Simulation summary

reaction Rh(EtCp)(chd)* → Rh(cyclo[C(CHCH3)CHCHCHCH])(chd)* + H* on Rh(211) precovered with 1.1 (EtCp) per nm², 1.78 nm² cell, chd: 1,3-cyclohexadiene by optB88-vdW//rev-vdW-DF2 (remark: the same calculation in rev-vdW-DF2 missed its lab check on clean surfaces' barriers; DFT didn't follow the whole path; it binds differently on the clean surface) => difference in gas-referenced transition-state energy between the covered and clean surfaces (covered − clean) 0.21 eV
dissociation of adsorbed NH3 to adsorbed NH2 and H on Mo(110) with 2.3 preadsorbed acetylacetonate ligands per nm², 1.75 nm² cell, acac: acetylacetonate by rev-vdW-DF2 (remark: this method missed its lab check on clean surfaces' barriers; the layer has a lower arrangement that the search missed; the clean surface's cell may differ in width) => difference in gas-referenced transition-state energy between the covered and clean surfaces (covered − clean) 0.11 eV
reaction Ru(hfac)2(CO)2* → Ru(CF3C(O)CC(CF3)O)(hfac)(CO)2* + H* on Ru(0001) precovered with 12.6 Si per nm², 1.59 nm² cell, hfac: hexafluoroacetylacetonate by RPBE//rev-vdW-DF2 (remark: the layer has a lower arrangement that the search missed; the layer rearranges into a lower form than its reference; the search may have missed a lower arrangement of the layer; the clean surface was searched harder than the layer) => difference in gas-referenced transition-state energy between the covered and clean surfaces (covered − clean) 0.17 eV
reaction Ir(EtCp)(cod)* → Ir(cod)* + (EtCp)* on Ir(211) precovered with 7.7 CO per nm², 1.82 nm² cell, cod: 1,5-cyclooctadiene by rev-vdW-DF2 (remark: this method missed its lab check on clean surfaces' barriers; the clean surface was searched harder than the layer; DFT didn't follow the whole path; it binds differently on the clean surface) => difference in gas-referenced transition-state energy between the covered and clean surfaces (covered − clean) 2.95 eV
reaction Pt(CH3)3(Cp)* → Pt(CH2)(CH3)2(Cp)* + H* on Si-terminated PtSi(011) (axes b < a < c) precovered with 5.7 Cl per nm², simulation cell of 1.58 nm² in the surface plane by optB88-vdW//rev-vdW-DF2 (remark: the same calculation in rev-vdW-DF2 missed its lab check on clean surfaces' barriers; the surface itself rearranges; the layer rearranges into a higher form than its reference, and a lower one may exist; it binds differently on the clean surface) => difference in gas-referenced transition-state energy between the covered and clean surfaces (covered − clean) 1.77 eV